DFT results

According to r²SCAN with HSE06 band edges, a substitutional S impurity at the O site (S_O) in MoO3 in P63/m, No. 176 (6h site at (0.01, 0.28, 0.25), in equilibrium with the host's decomposition products) (remark: further charges may be stable) has a formation energy with Fermi level at valence band top (charge +2) of 3.20 eV and a formation energy with Fermi level at valence band top (charge 0) of 7.29 eV.

According to r²SCAN+rVV10 with HSE06 band edges, N on Se's site in InSiSe3 in P-31m (in the growth that favours it most) has a formation energy with Fermi level at valence band top (charge +1) of 2.24 eV and a formation energy with Fermi level at valence band top (charge -1) of 4.31 eV.

According to r²SCAN+rVV10 with HSE06 band edges, Ga vacancy in CsGaSe3 in P21/c (in the growth that favours it most) (remark: further charges may be stable) has a formation energy with Fermi level at valence band top (charge +1) of 0.45 eV, a formation energy with Fermi level at valence band top (charge 0) of 1.27 eV and a formation energy with Fermi level at valence band top (charge -1) of 2.13 eV.

According to r²SCAN with HSE06 band edges, a substitutional In impurity at the Cd site (In_Cd) in Cd3SiO5 in P4/nmm, No. 129 (Wyckoff position 2c at (0.25, 0.25, 0.46), growth conditions giving the defect its lowest formation energy) (remark: further charges may be stable) has a formation energy with Fermi level at valence band top (charge +1) of -2.56 eV and a formation energy with Fermi level at valence band top (charge 0) of -0.07 eV.

At the r²SCAN with HSE06 band edges level, O vacancy in Ag3NSeO3 in R3c (in equilibrium with the phases into which the crystal would decompose) (remark: further charges may be stable) shows a formation energy with Fermi level at valence band top (charge 0) of -0.05 eV.

According to r²SCAN with HSE06 band edges, a S-on-In antisite defect (S_In) in In2GeS4 in Pnma, No. 62 (Wyckoff position 4c at (0.07, 0.25, 0.1), growth conditions giving the defect its lowest formation energy) (remark: further charges may be stable) has a formation energy with Fermi level at valence band top (charge +1) of 2.45 eV, a formation energy with Fermi level at valence band top (charge 0) of 3.05 eV and a formation energy with Fermi level at valence band top (charge -1) of 3.50 eV.

At the r²SCAN with HSE06 band edges level, a substitutional O impurity at the N site (O_N) in 4H-AlN in P63mc, No. 186 (Wyckoff 2b, x = 1/3, y = 2/3, z = 0.06, at the chemical potential limit most favourable to the defect) shows a formation energy with Fermi level at valence band top (charge +1) of -2.94 eV.

According to r²SCAN with HSE06 band edges, a substitutional O impurity at the P site (O_P) in Sr3Al2P4 in C2/c, No. 15 (Wyckoff site 8f, x = 0.16, y = 0.08, z = 0.58, optimal growth conditions for forming this defect) has a formation energy with Fermi level at valence band top (charge +1) of 0.07 eV, a formation energy with Fermi level at valence band top (charge 0) of 1.82 eV and a formation energy with Fermi level at valence band top (charge -1) of 3.56 eV.